Simulation summary

isolated neutral Fe–Cu atom pair, lowest electronic state found, relative to the separate atoms by scalar-relativistic MP2 (remark: not checked against measurements) -> potential energy of interaction with the atoms 1.3 Å apart 18.29 eV, potential energy of interaction with the atoms 1.4 Å apart 11.73 eV, potential energy of interaction with the atoms 1.5 Å apart 7.197 eV, potential energy of interaction with the atoms 1.6 Å apart 3.980 eV, potential energy of interaction with the atoms 1.8 Å apart 0.402 eV, potential energy of interaction with the atoms 2 Å apart -1.039 eV
amorphous SiO$_{2}$ with 4.1 OH/nm², reaction [C2H3O2]* + WCl5 → Cl* + [C2H3O2]WCl4 at a full inhibitor layer of acetic acid (bound by AcOH + OH* → C2H3O2* + H2O; 3.4 per nm²), less one molecule per cell,, 1.45 nm² cell by rev-vdW-DF2//r2SCAN+rVV10 (remark: not checked against measurements; one patch of a glass that a learned potential made; the slab has a lower form) -> reaction energy with the products still adsorbed, referenced to the separated reactants -0.85 eV, ΔE$_{rxn}$ (separated reactants → separated products) -0.19 eV
hexagonal zirconium (Zr) (space group P6$_{3}$/mmc, no. 194), Zn_Zr at the (0001) I2 stacking fault by DFT-r2SCAN -> d$_{min}$(Zn–X) at the site nearest the fault plane, X = any neighboring atom 3.123 angstrom, shortest bond length of Zn in the bulk-like region away from the fault 3.109 angstrom, relaxation volume Ω$_{rel}$ in the bulk-like region distant from the fault -10.4 Å3
the gas-phase dissociative electron attachment e⁻ + FeCp(CO) → Fe(CO)⁻ + Cp by r2SCAN-D4//ωB97X-D3(BJ) (remark: not checked against measurements) -> thermodynamic threshold (T = 0 K) 3.14 eV